Simulation summary

When the (110) face of Pb<sub>7</sub>In<sub>16</sub>HfO<sub>40</sub> (Fmm2, no. 42) is calculated with r2SCAN, the surface energy is 1.11 J/m².

We ran r2SCAN on the (11-23) surface of Zr3ON (R-3) and found that its surface energy is 1.76 J/m².

When the (111) face of CuPt<sub>5</sub>S<sub>8</sub> (F-43m, no. 216) is calculated with PBEsol, the surface energy is 0.69 J/m².

We ran r2SCAN on the (102) face of CuHg<sub>2</sub>GaSe<sub>4</sub> (I-4, no. 82) and found that its surface energy is 0.31 J/m².

We ran r2SCAN on the (011) face of KCuHfS<sub>3</sub> (Cmcm, no. 63) and found that its surface energy is 0.49 J/m².

When the (111) surface of Ag16TiGe7O24 (P1) is calculated with r2SCAN, the surface energy is 0.69 J/m².

We ran r2SCAN+rVV10 on the (110) face of YbNiSb (F-43m, no. 216) and found that its surface energy is 1.32 J/m².

When the (110) face of Ba<sub>4</sub>Mg(CN<sub>2</sub>)<sub>4</sub>F<sub>2</sub> (I-4, no. 82) is calculated with r2SCAN, the surface energy is 0.37 J/m².

We ran r2SCAN on the (11-3) face of Sc<sub>2</sub>Ti<sub>3</sub>Si<sub>4</sub> (P2<sub>1</sub>/c, no. 14) and found that its surface energy is 1.97 J/m².

When the BiAlB2O6(10-14) surface (R-3, #148) is calculated with r2SCAN, the surface energy is 0.63 J/m².

When the (302) face of Y<sub>2</sub>Zr<sub>3</sub>Si<sub>4</sub> (P4<sub>1</sub>2<sub>1</sub>2, no. 92) is calculated with r2SCAN+rVV10, the surface energy is 1.97 J/m².

When the (01-1) face of Ba<sub>17</sub>GaCr<sub>12</sub>S<sub>36</sub> (P1, no. 1) is calculated with r2SCAN (remark: may be polar), the surface energy is 0.65 J/m².

We ran r2SCAN+rVV10 on the (0001) surface of SrCu2GeS4 (P3221) and found that its surface energy is 0.73 J/m².

When the (121) face of Al<sub>5</sub>Sb<sub>3</sub>Te<sub>3</sub> (Pmm2, no. 25) is calculated with r2SCAN+rVV10, the surface energy is 0.68 J/m².

We ran r2SCAN on the (310) face of Gd<sub>2</sub>HgS<sub>4</sub> (I-42d, no. 122) and found that its surface energy is 0.60 J/m².

When the (021) surface of SrCa3Ti4O12 (Pm) is calculated with r2SCAN, the surface energy is 1.25 J/m².

When the (10-14) face of Sr<sub>2</sub>Ca<sub>4</sub>N<sub>3</sub>Cl<sub>3</sub> (P-3m1, no. 164) is calculated with r2SCAN, the surface energy is 0.51 J/m².

We ran r2SCAN on the (241) surface of Nb15CdB16 (Cmm2) and found that its surface energy is 2.89 J/m².

We ran r2SCAN+rVV10 on the (001) face of Pb<sub>2</sub>CdTeO<sub>6</sub> (C2/c, no. 15) and found that its surface energy is 0.98 J/m².

When the (011) face of Zr<sub>13</sub>Zn<sub>2</sub> (P-1, no. 2) is calculated with r2SCAN, the surface energy is 1.77 J/m².

When the (21-31) face of Ti<sub>6</sub>Si<sub>2</sub>B (P-62m, no. 189) is calculated with r2SCAN, the surface energy is 2.53 J/m².

When the (021) face of Nd<sub>3</sub>Ir (Pnma, no. 62) is calculated with r2SCAN, the surface energy is 0.95 J/m².

We ran r2SCAN+rVV10 on the (31-1) face of Rb<sub>2</sub>Pb<sub>2</sub>Te<sub>3</sub> (C2/c, no. 15) (remark: perhaps lowered by a distortion) and found that its surface energy is 0.30 J/m².

When the (001) face of Zn<sub>3</sub>O(SO<sub>4</sub>)<sub>2</sub> (C2/c, no. 15) is calculated with r2SCAN+rVV10, the surface energy is 0.72 J/m².